## m-hafnium(IV) oxide, pair made of a La-for-Hf substitution and an interstitial Cu atom, charge +1, spin 1/2, about C1 symmetry, nucleus: Hf with 7 O at 2.05 to 2.23 Å and 1 Cu at 2.56 Å, 2.56 Å from the atom with the most spin
r2SCAN on HSE06 geometries results
net spin within the atom's Voronoi cell: -0.006 electrons

## 4H-carborundum (space group P6<sub>3</sub>mc), pair made of a Ti-for-Si substitution and an interstitial N atom, 4H polytype, charge 0, spin 1/2, on the quasi-cubic site of Si, about Cs symmetry, nucleus: Si with 4 C at 1.85 to 1.89 Å, 2.65 Å from the atom with the most spin, mean of 2 alike
PBEsol on HSE06 geometries results
net spin within the atom's Voronoi cell: 0.059 electrons

## ordered Hf<sub>0.5</sub>Zr<sub>0.5</sub>O<sub>2</sub> (space group Pc), pair made of an Al-for-Hf substitution and a Ti-for-Hf substitution, polar orthorhombic phase, Hf and Zr in alternate (001) planes, charge -2, spin 1/2, about C1 symmetry, nucleus: Ti with 6 O at 1.98 to 2.19 Å, part of the defect and with the most spin
r2SCAN on HSE06 geometries results
net spin within the atom's Voronoi cell: 0.871 electrons